Calculated properties

[PBEsol+DMFT] Pt6Co5Si (space group Cmmm): calculated band gap E_g = 0.00 eV
[HISS] ordered Hf0.5Zr0.5CoPtZn (space group P-4m2), at the lattice parameters of HfZrCo2Ni2Zn2: N(E) within ~0.2 eV of E_F = 0.210 states/eV per atom, electron spin polarization in an energy window around E_F = 96.70 %, highest spin moment of any atom = 1.588 μ_B
[r2SCAN] ordered In0.6Ga0.4Sb (space group P4/mmm): N(E) within ~0.2 eV of E_F = 0.469 states/eV per atom
[HSE06] MnPt2Co3 (space group C2/m), [010] axis strained uniaxially by +0.75% (remark: doubtful: the cell isn't fully relaxed): calculated band gap E_g = 0.00 eV
[r2SCAN] MoWSi4 (space group P4/nmm), -1% biaxial strain in the (001) plane: lattice parameter along the a axis = 3.177 angstrom, c = 15.68 angstrom, mass density = 8.231 g/cm³, nearest-neighbor distance averaged over all atoms = 2.589 angstrom, smallest first-neighbour distance of molybdenum = 2.590 angstrom, largest Mo–ligand distance in the first coordination shell = 2.628 angstrom
[r2SCAN] MnFePtCo (space group Imm2), [100] axis strained uniaxially by -1.2%: net spin moment = 0.00 Bohr magnetons per atom
[r2SCAN+D3(BJ)] CH2ClI (space group Pna21): electron band mass = 1.37 m_0
[HSE06] NiSbO2 (space group C2221), ferromagnetically ordered: calculated band gap E_g = 0.00 eV
[PBEsol] half-Heusler TiPtGe: hole conductivity effective mass (directional harmonic mean) = 0.656 m_0
[DD-r2SCANH] C8H28F6N2O4V2 (space group P-1): calculated band gap E_g = 8.39 eV
[PBEsol] CaLaGaSn (space group Amm2): v_t (polycrystal) = 2.343 km/s, Debye temperature derived from elastic moduli = 254.2 K
[PET-MAD-S 1.6 (machine-learned potential)] stannite-type Cu2CdSiTe4: bulk modulus B_0 = 52 GPa
[MACE-MPA-0+D3(BJ) (machine-learned potential)] PtN2O2 (space group R-3m) (remark: doubtful: it relaxed to a cell whose proportions differ from the given one's by over 8%): bulk modulus B_0 = 52 GPa
[PET-OMat-S (machine-learned potential)] WPO4F (space group C2/c): lowest zone-center optical phonon frequency (negative if imaginary) = 51.32 cm^-1
[r2SCAN] AuAlSnSe4 (space group C2), C2 ordered phase: hole conductivity effective mass (directional harmonic mean) = 1.368 m_0, median energy of optical excitations = 3.794 eV
[HSE12] BaGeAs2O8 (space group C2/m), (001)-plane biaxial strain: +1.6%: energy at which optical absorption first reaches 10 per micrometre = 6.577 eV, optical reflectivity at a wavelength of 589 nm = 7.009 %, n(589 nm) = 1.720, imaginary refractive index (589 nm) = 0.000, n(193 nm) = 2.067, imaginary refractive index (193 nm) = 0.084
[HSE06] HgScAlSe2Te2 (space group C2), at the lattice parameters of HgAlGaSe2Te2: calculated band gap E_g = 1.65 eV
[r2SCAN] CoNiSi2 (space group P21), (010)-plane biaxial strain: +3.6% (remark: doubtful): E_strained − E_unstrained = 29.75 meV/atom
[PBEsol] Y2Pt3PdGa2 (space group P3m1): atomic volume = 18.2 A^3/atom
[PBEsol] Ca6Cd2N (space group Fm-3m) (remark: doubtful): N(E) within ~0.2 eV of E_F = 0.844 states/eV per atom
[r2SCAN+D3(BJ)] ordered In2S0.5Se0.5Te2 (space group Cm), at the lattice parameters of Sb4SSeTe4: nearest-neighbor distance averaged over all atoms = 2.750 angstrom, average distance from the In site to its 6 nearest neighbors = 2.981 angstrom
[PBEsol] Hf2W2C3 (space group C2/m): formation enthalpy = -0.60 eV atom⁻¹
[PBEsol] Sr5CaO6 (space group C2/m), -3% biaxial strain in the (010) plane, other dimensions held: E_strained − E_unstrained = 23.98 meV/atom, average of the two in-plane principal stresses (tension taken as positive) = -8.114 GPa
[PBEsol] Tl2TeCl4Br2 (space group I4/mmm): formation enthalpy = -0.80 eV atom⁻¹